DFT results

NbC (Fm-3m), H trapped at a vacancy of C by RPBE on rescaled r2SCAN geometries (remark: not checked against measurements) -> common logarithm of the vacancy content per matrix atom that puts half of the H in H–vacancy complexes at 100 °C -28.4, common logarithm of the vacancy content per matrix atom that puts half of the H in H–vacancy complexes at 400 °C -15.7, common logarithm of the vacancy content per matrix atom that puts half of the H in H–vacancy complexes at 800 °C -9.9
amorphous Si2N2O substrate exposing 1.7 NH2, 3.4 OH and 3.4 NH sites per square nanometer, HfCl4 adsorbed on a full inhibitor layer of (dimethylamino)trimethylsilane (bound by SiMe3(NMe2) + H* → SiC3H9* + C2H7N; 2.5 per nm²), less one molecule per cell,, surface cell area 1.18 nm² by r2SCAN+rVV10 (remark: not checked against measurements; one patch of a glass that a learned potential made; the slab has a lower form) -> adsorption energy for molecular (undissociated) adsorption, negative if favourable -1.13 eV
α-cristobalite SiO2(101) with 4.9 single silanols per nm², band of the antisymmetric Mo-Cl stretch of Cl bonded to Mo (the lower in wavenumber of 2 such; one mode per cell) at the reacting site before the step O-MoCl4* + NH3 → O-MoCl3(NH2)* + HCl (earlier: MoCl5 binds at O-H and loses Cl as HCl), 1.6 nm² cell by r2SCAN+rVV10 (remark: such values missed their lab check in r2SCAN+rVV10; less sure, as it couples to atoms that were held) -> harmonic vibrational frequency 376 cm^-1
HNMe2 adsorbed on hydroxylated anatase TiO2(001), with 4.7 terminal OH per nm², coverage 0.78 per nm², intact by RPBE-D3//r2SCAN+rVV10 (remark: not checked against measurements; the real surface's reconstruction is left out; at best metastable, as a reacted form is lower in r2SCAN+rVV10) -> E_slab+ads − E_slab − E_ads,free -1.03 eV
NaSnS2 (R-3m), DFT-r2SCAN optimised crystal structure by r2SCAN + Boltzmann transport with a constant mean free path (remark: this method missed its lab check; the lattice has imaginary phonons at 295 K in one or more functionals; a component's sign depends on the scattering that is assumed; so anisotropic that a polycrystal's value can lie far from the mean) -> low-field ordinary Hall constant at 295 K for a field applied along the a direction (positive if hole-like) 0.456 ×10⁻¹⁰ m³/C, normal Hall coefficient at 295 K in a weak magnetic field parallel to c (negative for n-type conduction) -3.88 ×10⁻¹⁰ m³/C, direction-averaged ordinary low-field Hall coefficient RH at 295 K (negative for electrons) -0.988 ×10⁻¹⁰ m³/C
magnesium oxide, Au atom occupying a Mg lattice site, lowest-energy configuration for each charge state by HSE06 (remark: not checked against measurements) -> principal value of the isotropic elastic dipole tensor, P, for q = -1 and EF = E_VBM (positive = expansive) 15.2 eV
zinc and titanium co-doped GaN, hexagonal BN-like polymorph with planarity enforced, 12.5% and 12.5% of cation sites respectively, zero stress, one Ga36Zn6Ti6N48 special quasirandom structure (SQS) by LDA (remark: not checked against measurements) -> a-axis lattice constant 3.304 Å, lattice constant c 4.612 Å
β-gallium oxide, Ti interstitial, Δμi = 0 for all elements, relative to the elemental phases by r2SCAN with HSE06 band edges (remark: a lower state may be missing; an unsure finite-size correction; not checked against measurements) -> midgap formation energy -3.40 eV, thermodynamically stable charge state at EF = E_VBM + Eg/2 4 e
C49 titanium disilicide, (100)-oriented single crystal, current direction [001], completely diffuse boundary scattering at the surfaces by r2SCAN + a Boltzmann size-effect model (remark: not checked against measurements; its bulk resistivity comes from a calculation that missed its lab check) -> line resistivity at 295 K (5 nm CD, aspect ratio 1) 42.3 uOhm cm, line resistivity at 295 K (10 nm CD, aspect ratio 1) 27.5 uOhm cm, line resistivity at 295 K (20 nm CD, aspect ratio 1) 20.0 uOhm cm
monoclinic zirconia (P21/c), Rh atom occupying a Zr lattice site, spin magnetic moments of 3 and 2 μB in charge states +2 and +1, respectively by DD-r2SCAN (remark: the same atoms are lower as another defect; the carrier changes its orbital on the way; the host also self-traps holes; such barriers missed their lab check, and real ones can be far lower) -> non-radiative hole-capture barrier by Marcus theory, starting from charge state +1 0.01 eV
substrate-free Hf0.5Zr0.5O2 film 6 cation layers thick, cut parallel to the (110) plane of the non-polar Pbcn crystal, indices defined for lattice constants 5.0, 5.7, 5.2 Å, hafnium and zirconium occupying alternate planes, nothing adsorbed by r2SCAN+rVV10 (remark: the same calculation in HSE06 missed its lab check; the k-mesh can miss a band edge) -> bulk-referenced ionization potential (average of the two surfaces) 6.91 eV
isolated neutral Cl–Cd atom pair, lowest-energy state found, classical scattering from the repulsive branch, Cl incident on Cd at rest, as a function of laboratory energy by scalar-relativistic r2SCAN (remark: not checked against measurements) -> nuclear stopping cross-section Sn(E) at E = 132 eV 193 eV Å², nuclear stopping cross-section Sn(E) at E = 395 eV 351 eV Å², nuclear stopping cross-section Sn(E) at E = 1315 eV 628 eV Å²